{"formula": "a-Ga-Zn-O (cation ratio Ga:Zn = 2:1)", "case": "Ga atom (neighbours O at 1.88, 1.92, 1.92 and 1.96 Å; H at 1.69 Å; nearest metal Zn at 2.80 Å; 1.69 Å from the defect) at interstitial H (charge -1; as H on metal; nearest metals Ga at 1.7 Å, Ga at 1.8 Å, Zn at 2.7 Å, Zn at 3.0 Å and Ga at 3.1 Å)", "xc": "r²SCAN ΔSCF", "remark": "not checked against measurements; a learned potential made the glass; usually not the lowest form at this charge; without the cell's charged background, about 0.2 eV higher per unit of positive charge", "Ga 2p core-level binding energy shift relative to the Ga average in the defect-free film [eV]": -0.53}